DFT results

With r2SCAN meta-GGA, we obtain for Mg4NiGa12 in Im-3m, No. 229 a cell volume per atom of 17 Å³/atom. Calculations on LiGa2Al4SnAs7 in R3m, No. 160 with r2SCAN meta-GGA yield a cell volume per atom of 24 Å³/atom. With r2SCAN meta-GGA, we obtain for BeTe in F-43m a cell volume per atom of 23 Å³/atom. Calculations on CaAl4Ti5N10 in P3m1, No. 156 with r2SCAN meta-GGA yield a cell volume per atom of 10 Å³/atom.